DFT results

- FeGa2Al6 (P-62m): HSE12s (remark: doubtful: it relaxed to a cell whose proportions differ from the given one's by over 8%) volume 16.1 Å³/atom
- Co2PuSi2 (Fmmm): MACE-MPA-0 (machine-learned potential) volume 15.1 Å³/atom
- WGe2 (I4/mmm), +1.2% biaxial strain in the (110) plane: optB88-vdW volume 16.2 Å³/atom
- In4PAs2Sb (P-4m2): r2SCAN meta-GGA volume 29.3 Å³/atom